DFT (r2SCAN) predicts that tetragonal Sr2Rh3AgSn4 (P-4m2, #115) has a dNN(Rh–Sn) of 2.61 Å, a dNN(Ag–Sn) of 2.71 Å and a dNN(Sr–Rh) of 3.50 Å.
hybrid DFT (HSE06) gives tetragonal Ba2TaS4 (I4/mmm, #139) a calculated Eg of 0.00 eV.
r²SCAN+rVV10 gives monoclinic SbTeSe3 (P21/m, #11) a Sb-site Vzz of -6.72 ×10²¹ V/m², an antimony electric field gradient (EFG) asymmetry parameter of 0.22, a magnitude of e²qQ/h at the Sb site of 88.2 MHz, a highest pure quadrupole resonance frequency of antimony of 26.2 MHz, a Te-site Vzz of 24.1 ×10²¹ V/m² and a tellurium electric field gradient (EFG) asymmetry parameter of 0.51.
DFT (r2SCAN) gives monoclinic Na2Cu2NpSe4 (C2/m, #12) an avg. Bader vol. (Na) of 10.3 Å³, an avg. Bader vol. (Cu) of 14.0 Å³, an avg. Bader vol. (Np) of 19.7 Å³ and an avg. Bader vol. (Se) of 33.5 Å³.